DFT results

* Co2CuSn4 (R-3m), (0001) surface, 8.7 Å film: HSE (remark: doubtful: it includes the strain energy of another functional's geometry) surface formation energy 0.96 J/m²
* Rh3Cu4 (I4/mmm, #139), (1 1 0) surface, 5.7 Å thick: r²SCAN surface formation energy 2.20 J/m²
* Ti4C2AsP (P-6m2, #187), (11-20) surface, 6.3 Å thick: r²SCAN surface formation energy 2.23 J/m²
* YCu2Zn (Pnma), (100) surface, 6.8 Å film: r²SCAN surface formation energy 1.48 J/m²
* HfV2WN2 (P4mm, #99), (1 1 0) surface, 4.3 Å thick: MACE-MPA-0 (machine-learned potential) surface formation energy 1.71 J/m²
* Co2AgSn4 (R-3m, #166), (10-11) surface, 7.1 Å thick: HSE (remark: doubtful: it includes the strain energy of another functional's geometry) surface formation energy 0.96 J/m²
* Ta2WTiC4 (I-4m2, #119), (1 0 0) surface, 4.4 Å thick: PET-MAD-S 1.6 (machine-learned potential) surface formation energy 1.65 J/m²
* LiAgSO4 (I-4, #82), (1 0 0) surface, 12.7 Å thick: WC (remark: doubtful: it includes the strain energy of another functional's geometry) surface formation energy 0.39 J/m²
* Ca2MgCu4 (I4/mcm, #140), (1 0 1) surface, 12.0 Å thick: HSE (remark: doubtful: it includes the strain energy of another functional's geometry) surface formation energy 0.78 J/m²
* RuB (P-6m2), (11-20) surface, 7.1 Å film: HSE (remark: doubtful: it includes the strain energy of another functional's geometry) surface formation energy 3.15 J/m²
* In2AlN2P (Imm2, #44), (0 1 0) surface, 7.5 Å thick: GGA-PBEsol surface formation energy 0.50 J/m²
* Zr2S3 (C2/m, #12), (0 1 0) surface, 5.4 Å thick: HSE (remark: doubtful: it includes the strain energy of another functional's geometry) surface formation energy 0.59 J/m²
* UAl4 (Imma), (100) surface, 6.5 Å film: SevenNet-l3i5 (machine-learned potential) (remark: not the ground state) surface formation energy 1.21 J/m²
* Nb2Pd (I4/mcm, #140), (1 0 0) surface, 6.3 Å thick: GGA-PBEsol surface formation energy 2.17 J/m²
* Th2Pd2In (P4/mbm, #127), (1 0 0) surface, 7.8 Å thick: BEEF-vdW (remark: doubtful: it includes the strain energy of another functional's geometry) surface formation energy 1.45 J/m²
* HfMoN (P4/nmm, #129), (1 0 0) surface, 9.5 Å thick: r²SCAN+rVV10+SOC surface formation energy 3.53 J/m²